DFT results

Ag3Ga2 [Pnma] was studied in r²SCAN, where its intensity reflection coefficient at 450 nm equals 79 %, its intensity reflection coefficient at 550 nm equals 78 %, its intensity reflection coefficient at 633 nm equals 82 % and its intensity reflection coefficient at 650 nm equals 82 %.
Na2Mn2Cl7 [C2/m] was studied in r²SCAN+U+rVV10, where its shortest Mn–Cl distance equals 2.31 Å and its shortest Na–Cl distance equals 2.71 Å.
WCrYO₆ [Pna2₁] was studied in r²SCAN+U, where its valence-band separation E_v1 − E_v2 within the VBM spin channel equals 0.00 eV.
Sn₃ZnPd₄La₂ [P4̄m2] was studied in r²SCAN, where its average La Bader charge equals 1.61 e, its average Pd Bader charge equals -0.92 e, its average Zn Bader charge equals 0.18 e and its average Sn Bader charge equals 0.10 e.